First-principles data

HfO2 (Pca21), F on O's site next to Ti on Hf's site, charge +2, spin 1/2, on the O site with 3 Hf at a mean 2.10 Å, about C1 symmetry, nucleus: Hf with 7 O at 2.02 to 2.33 Å, 2.33 Å from the atom with the most spin; HSE (remark: hardly checked against measurements for such a metal; the electron may be partly the host's own; the isotropic part lacks core polarization); isotropic hyperfine coupling constant of ¹⁷⁷Hf: -7.10 MHz; ¹⁷⁷Hf anisotropic hyperfine parameter b (A∥ = a + 2b): 0.35 MHz
ordered Hf0.5Zr0.5O2 (Pc), substitutional carbon on the oxygen site next to substitutional nitrogen on the oxygen site, polar orthorhombic phase, Hf and Zr in alternate (001) planes, charge 0, spin 1/2, on the O site with 2 Hf and 2 Zr at a mean 2.19 Å and the O site with 2 Hf and 2 Zr at a mean 2.19 Å, about C1 symmetry, nucleus: Hf with 6 O at 2.03 to 2.39 Å and 1 C at 2.60 Å, 2.6 Å from the atom with the most spin; PBEsol on HSE06 geometries (remark: the isotropic part lacks core polarization); isotropic hyperfine coupling constant of ¹⁷⁷Hf: 29.8 MHz; ¹⁷⁷Hf anisotropic hyperfine parameter b (A∥ = a + 2b): 5.86 MHz